formula & space group & theory & remark & highest-frequency Γ mode without LO–TO splitting [cm^-1] \\
\hline
tetragonal Fe$_7$Co & #139 & GGA-PBEsol & without LO-TO splitting & 310 \\
tetragonal CoNiCu$_3$ & #107 & GGA-PBEsol & without LO-TO splitting & 291 \\
monoclinic Pd$_8$Zn$_2$Sb & #12 & PET-OMat-S (machine-learned potential) & without LO-TO splitting & 209 \\
hexagonal Mg$_2$InN & #194 & GGA-PBEsol & without LO-TO splitting & 489 \\
tetragonal IrCo$_2$Pt & #129 & GGA-PBEsol & without LO-TO splitting & 236 \\
Ru3Rh & Imm2 & GGA-PBEsol & without LO-TO splitting & 262 \\
tetragonal Ti$_2$CrRh & #123 & PET-OMat-S (machine-learned potential) & without LO-TO splitting & 315 \\
monoclinic Pd$_8$Si$_2$S & #12 & MACE-MPA-0 (machine-learned potential) & doubtful: it relaxed to a cell whose proportions differ from the given one's by over 8%; without LO-TO splitting & 298 \\
hexagonal Mg$_3$Ir$_2$RhIn$_3$ & #189 & SevenNet-0 (machine-learned potential) & without LO-TO splitting & 225 \\
tetragonal Nb$_8$Mo & #139 & GGA-PBEsol & without LO-TO splitting & 204 \\
monoclinic Y$_5$ZrN$_6$ & #12 & SevenNet-0 (machine-learned potential) & without LO-TO splitting & 458 \\
monoclinic ordered PbS$_{0.6}$Se$_{0.4}$ & #12 & PET-OMat-S (machine-learned potential) & without LO-TO splitting & 191 \\
triclinic Au$_5$BiS$_4$ & #2 & PET-MAD-S 1.6 (machine-learned potential) & without LO-TO splitting & 345 \\
hexagonal Ca$_3$Pd$_2$Ga$_3$Ge & #189 & PET-OMAD-S (machine-learned potential) & without LO-TO splitting & 221 \\
orthorhombic Ti$_2$VSi$_3$ & #38 & PET-OMat-S (machine-learned potential) & without LO-TO splitting & 392 \\
monoclinic BiTeS & #12 & GGA-PBEsol & without LO-TO splitting & 182 \\